DFT results

Formula & Space group & System & Functional & Remark & Result & measured \\
\hline
scandium monotelluride & P63/mmc, no. 194 & at a pressure of 4.5 GPa & MS2 & - & DOS within ~0.2 eV of EF 0.492 states/eV per atom & - \\
1T-titanium diselenide & - & uniaxial [11-20] strain of +3.6%, laterally clamped & r2SCAN+D3(BJ) & - & DOS within ~0.2 eV of EF 0.210 states/eV per atom; mean Fermi velocity ⟨vF⟩ 2.776 10⁵ m/s; energy difference ΔE with respect to the unstrained lattice 10.10 meV atom⁻¹; uniaxial stress σ (positive in tension) 3.952 GPa & - \\
BaAgGa6 & P4/mmm & - & vdW-DF3-opt2 & - & DOS within ~0.2 eV of EF 0.308 states/eV per atom & - \\
half-Heusler LuPtBi & F-43m, no. 216 & - & SCAN & - & DOS within ~0.2 eV of EF 0.043 states/eV per atom & - \\
CaRu2GeAs & I4mm & on the lattice of SrRu2GeAs & DFT-PBEsol & - & DOS within ~0.2 eV of EF 0.573 states/eV per atom; ħω_p (directional average) 3.700 eV; ħω_p,ab 3.442 eV; ħω_p,c 4.169 eV; direction-averaged ρλ 15.99 10⁻¹⁶ Ω m²; ρ0λ within the basal plane 18.24 10⁻¹⁶ Ω m² & - \\
Mn3FeNi2 & P4/mmm, no. 123 & +1.5% equibiaxial strain in (110) & BLYP & doubtful: the cells may be in different spin or electronic states, so their differences needn't come from the stated change & DOS within ~0.2 eV of EF 0.841 states/eV per atom; spin polarization near the Fermi level 10.50 %; maximum local spin moment 3.467 μ_B & - \\
HfPd6Cd & P4/mmm, no. 123 & cell parameters taken from HfPd6In & hybrid DFT (HSE06) & - & DOS within ~0.2 eV of EF 0.328 states/eV per atom & - \\
Zr2CdZn6 & P6/mmm, no. 191 & - & SG4 & - & DOS within ~0.2 eV of EF 0.556 states/eV per atom & - \\
Mg3Pt3Ge & R-3m, no. 166 & - & DFT-PBEsol & - & DOS within ~0.2 eV of EF 0.409 states/eV per atom; elastic stiffness c11 180.2 GPa; elastic stiffness c12 118.3 GPa; elastic stiffness c13 71.38 GPa; elastic stiffness c33 179.6 GPa; elastic stiffness c44 21.91 GPa & - \\
La4Cu2O & I4/mmm & - & optB86b-vdW+U & - & DOS within ~0.2 eV of EF 0.839 states/eV per atom & - \\
FeIr2Rh & I-4m2, no. 119 & at a pressure of 4 GPa & mBEEF & - & DOS within ~0.2 eV of EF 0.710 states/eV per atom; mean Fermi velocity ⟨vF⟩ 4.067 10⁵ m/s; spin polarization near the Fermi level 13.56 %; maximum local spin moment 3.111 μ_B & - \\
Nb3Ru & P4/mmm & - & HISS & - & DOS within ~0.2 eV of EF 0.389 states/eV per atom; mean Fermi velocity ⟨vF⟩ 7.000 10⁵ m/s & - \\
Ti2ReB2 & P4/mbm, no. 127 & - & r2SCAN+SOC & - & DOS within ~0.2 eV of EF 0.246 states/eV per atom & - \\
Au2Sn3In & P-6m2, no. 187 & - & DFT-PBEsol & - & DOS within ~0.2 eV of EF 0.468 states/eV per atom; ħω_p (directional average) 7.841 eV; ħω_p,ab 7.578 eV; ħω_p,c 8.344 eV; direction-averaged ρλ 8.967 10⁻¹⁶ Ω m²; ρ0λ within the basal plane 9.564 10⁻¹⁶ Ω m² & - \\
Ru2CuAl & P4mm, no. 99 & - & DFT (LDA) & - & DOS within ~0.2 eV of EF 0.587 states/eV per atom; mean Fermi velocity ⟨vF⟩ 2.432 10⁵ m/s & - \\
ordered Ge1.5Si1.5C & Cm, no. 8 & - & HSE03+SOC & - & DOS within ~0.2 eV of EF 0.048 states/eV per atom & - \\
Y3ScC2Se2 & P3m1, no. 156 & - & optB88-vdW & - & DOS within ~0.2 eV of EF 0.055 states/eV per atom & - \\
B20 manganese monosilicide & P213, no. 198 & biaxially strained by +2.25% in the (001) plane, cell otherwise fixed & optB86b-vdW & - & DOS within ~0.2 eV of EF 0.727 states/eV per atom; spin polarization near the Fermi level -45.62 %; maximum local spin moment 1.065 μ_B & unstrained MnSi (B20, P213): ordered moment 0.4 μB (for Mn, approximate, helical ordered state) \\
Nb4B2SnTe & P-6m2, no. 187 & -1.2% [11-20] uniaxial strain & r2SCAN+SOC & - & DOS within ~0.2 eV of EF 0.388 states/eV per atom; energy difference ΔE with respect to the unstrained lattice 1.393 meV atom⁻¹; uniaxial stress σ (positive in tension) -2.348 GPa & - \\
MnPb2 & I4/mcm & - & hybrid DFT (HSE06) & - & DOS within ~0.2 eV of EF 0.443 states/eV per atom; maximum local spin moment 4.537 μ_B & - \\
YZn4Ag & F-43m, no. 216 & - & WC & - & DOS within ~0.2 eV of EF 0.526 states/eV per atom & - \\
Y4VP2Se & P2/m, no. 10 & - & BEEF-vdW & - & DOS within ~0.2 eV of EF 0.481 states/eV per atom; spin polarization near the Fermi level 22.42 %; maximum local spin moment 2.955 μ_B & - \\
La3PdAl3Si2 & P-62m, no. 189 & - & DFT-PBEsol & - & DOS within ~0.2 eV of EF 0.508 states/eV per atom; arithmetic mean of the Voigt and Reuss shear moduli 44.47 GPa; VRH Young's modulus 112.9 GPa; elastic stiffness c11 113.3 GPa; elastic stiffness c12 59.87 GPa; elastic stiffness c13 60.28 GPa & - \\
Au2Cu3In & P-6m2, no. 187 & - & SOGGA & - & DOS within ~0.2 eV of EF 0.287 states/eV per atom & - \\
CsLiO2Cl & Cm & - & SOGGA & - & DOS within ~0.2 eV of EF 0.835 states/eV per atom & - \\
Ti2FeIr2CuGa2 & P-4m2, no. 115 & - & hybrid DFT (HSE06) & - & DOS within ~0.2 eV of EF 0.286 states/eV per atom & - \\
Sr2Pt2Al & Immm, no. 71 & - & DFT (LDA) & - & DOS within ~0.2 eV of EF 0.441 states/eV per atom & - \\
IrPt3 & Cmmm, no. 65 & - & vdW-DF3-opt2 & - & DOS within ~0.2 eV of EF 1.611 states/eV per atom; mean Fermi velocity ⟨vF⟩ 3.409 10⁵ m/s & - \\
La3AuCu2 & P4/mmm, no. 123 & cell parameters taken from La3AuZn2 & DFT (LDA) & doubtful & DOS within ~0.2 eV of EF 0.955 states/eV per atom & - \\
In4N3Sb & P3m1, no. 156 & - & HSEsol+SOC & - & DOS within ~0.2 eV of EF 0.163 states/eV per atom & - \\
CaYTeSe & R3m & - & TPSS & - & DOS within ~0.2 eV of EF 0.403 states/eV per atom; mean Fermi velocity ⟨vF⟩ 5.651 10⁵ m/s & - \\
SrZn2 & P4/nmm & on the lattice of SrAl2 & DFT (LDA) & - & DOS within ~0.2 eV of EF 0.705 states/eV per atom & - \\